Pb2Hf2Y2C3 (0001) (space group P-3m1, trigonal) by DFT-r2SCAN → work function φ 4.58 eV
Nb4SiS4 (100) (space group I4/mcm, tetragonal) by DFT-r2SCAN → work function φ 5.58 eV
Sn4RhLa4 (10-1) (space group C2/m, monoclinic) by DFT-r2SCAN → work function φ 2.93 eV
ZnMnRbAs2 (010) (space group Cccm, orthorhombic) by DFT-r2SCAN → work function φ 1.72 eV